DFT results

According to r2SCAN ΔSCF on r2SCAN+rVV10 geometries, a surface Hf atom (bonded to 6 O, and to Cl of the adsorbate; 1.3 Å below the adsorbate-free surface's top heavy atom) beside reacted SiH3Cl (split into SiH3 (on O) and Cl (on Hf)) on amorphous HfO2 with 6.7 OH groups/nm² (coverage 0.84 × 10¹⁴ cm⁻²) (remark: its lab check passed, but had no case like this; one small patch, and a learned potential made the glass; its calibration, in a metal, may not carry over; other products may be lower; less sure for a transition metal in a compound) has a core-level Hf 4f7/2 binding energy (from the vacuum level of the adsorbate-free surface, calibrated to one measured line) of 21.41 eV.